Simulation summary

PdGeS3 [Pbam] was studied in HSE06 with spin-orbit coupling, where its theoretical VBM–CBM gap equals 2.4 eV.

LiTa<sub>2</sub>H<sub>6</sub> [R-3m, #166] was studied in r2SCAN meta-GGA, where its theoretical VBM–CBM gap equals 0.0 eV.

Within r2SCAN+rVV10, TiCu<sub>3</sub>P<sub>2</sub> [Pmc2<sub>1</sub>, #26] is found to have a theoretical VBM–CBM gap of 0.0 eV.

dicesium disulfide [Immm, #71] was studied in HSE06 hybrid DFT, where its theoretical VBM–CBM gap equals 2.7 eV.